DFT results

A-type La2O3, N_O–N_O center, charge +2, spin 1, on the O site with 6 La at a mean 2.73 Å and the O site with 4 La at a mean 2.39 Å, about Cs symmetry, nucleus: La with 6 O at 2.31 to 2.75 Å and 1 N at 2.70 Å, 2.7 Å from the atom with the most spin by r²SCAN on HSE06 geometries (remark: the isotropic part lacks core polarization) => A_iso(¹³⁹La) 33.7 MHz, axial component T of the ¹³⁹La A-tensor (A∥ = a_iso + 2T) 7.17 MHz